Calculated properties

Compound, Symmetry, System, Method, Remark, Result
Ag₃F₅, "C2/m, no. 12", -, r2SCAN, the magnetic order is undecided, largest atom-resolved magnetic moment 0.43 μB; μ_0M 0.10 T; abs(P(E_F)) 100 %
MgZr(PO₄)₂·4H₂O, "P-1, no. 2", -, r2SCAN+rVV10, -, formation energy -2.05 eV/atom
YMn₂B₆, "Immm, no. 71", "double counting: fixed, kelvin: 600", r2SCAN+DMFT at 600 K with a fixed double counting, -, "magnetic-ion character at the poorer band edge in DMFT, set to 0 if gapless or if a wide band determines the gap 0.00 %"
fluorite-type cobalt disilicide, -, -, r2SCAN, -, total magnetic moment per atom 0.00 μB per atom
Fe₆CoGe, "R-3m, no. 166", -, r2SCAN, -, D_calc 8.20 g/cm³; E_compound − E_competing phases 20 meV per atom; cohesive energy 4.66 eV/atom; density of states at the Fermi level 0.54 per eV per atom
SrMg₅Hg₂, "Immm, no. 71", -, r2SCAN, -, total magnetic moment per atom 0.00 μB per atom
Rb3(CO3)F, R-3c, -, r2SCAN, -, formation energy -2.12 eV/atom
FeAlTiO5, Cmc21, "u: 12.0, double counting: following, bands: pbesol, kelvin: 600", "PBEsol+DMFT at 600 K with U = 12 eV, paramagnetic", -, charge gap of the paramagnetic DMFT solution 2.28 eV; maximum persistent local magnetic moment along one axis in the paramagnetic state (DMFT) 4.79 μB; largest single-axis instantaneous local moment from dynamical mean-field theory 4.81 μB
Cs₂Te₂, "P6₃/mmc, no. 194", -, r2SCAN, -, D_calc 4.06 g/cm³; E_compound − E_competing phases 17 meV per atom; cohesive energy 2.54 eV/atom
Pd₃Ge (100), "I4/mcm, no. 140", -, r2SCAN, -, work function Φ 4.37 eV
CaAg₂Cd₉ (110), "I4₁/amd, no. 141", alternative slab cut, r2SCAN, -, surface energy σ 0.74 J m⁻²
MgCoGa₂, "P2₁/c, no. 14", -, r2SCAN, the magnetic order is undecided, total magnetic moment per atom 0.00 μB per atom
Sb₄Se₃SI₄, "Pm, no. 6", -, r2SCAN+rVV10, -, average volume per atom 31.6 Å³ per atom
rubidium trichlorostannate, "R3c, no. 161", -, r2SCAN+rVV10, -, average volume per atom 31.7 Å³ per atom
Zr₄C₃N, "R-3m, no. 166", -, r2SCAN, -, G-modulus 181 GPa; tensile modulus 432 GPa
CaSeO4, Pnma, -, derived from diffusion Monte Carlo on cohesion (with LDA's fixed nodes) and from the RPA on formation and cohesion (on r2SCAN's orbitals), -, RPA underbinding in the cohesive energy 0.21 eV/atom